Computed values

Compound  Space group  Functional  Remark  Maximum zone-center phonon frequency (no LO-TO splitting) [cm⁻¹]
YOI  P4/nmm  PBE+D3(BJ)  without LO-TO splitting  507